* thermal ALD of MoSi2 on Mo/Si-terminated tetragonal MoSi2(110) from Mo(N(CH3)2)4, then Si2H6, doses: 10 Pa for 2 s then 100 Pa for 10 s, with 5 s purges: a mean-field microkinetic model on optB88-vdW//rev-vdW-DF2 (worse than guessing on published processes) (remark: this model missed its lab check; growth from the precursor alone may be false; the model has no sink for the precursor's carbon, so any that stays limits growth; saturation is unsure, as dense layers rebuild the surface; unlimited, CVD-like growth from an endless supply of gas, with solid C favoured) net Mo growth per cycle at 200 °C 0.46 atoms/nm², net Si growth per cycle at 200 °C 0.91 atoms/nm²